| Compound | Space group | Method | Remark | Result |
|---|---|---|---|---|
| Nd3Au3Bi4 | I-43d, cubic | HSE06+D3 | 4f moments left out | magnetic moment per atom 0.00 μ_B/atom |
| NiVO4 | Cmcm, orthorhombic | r2SCAN+U | - | cell volume per atom 11.2 Å³/atom |
| Mg8Cd23SiSe32 | P-42m, tetragonal | HSEsol | - | formation energy per atom -0.85 eV/atom |
| Hf36CuSi17C18 | P-6m2, hexagonal | r2SCAN | - | mass density 10.70 g/cm³; energy relative to the most stable decomposition products 133 meV/atom; crystal binding energy relative to isolated atoms 7.07 eV/atom; Fermi-level density of states 0.38 per eV per atom |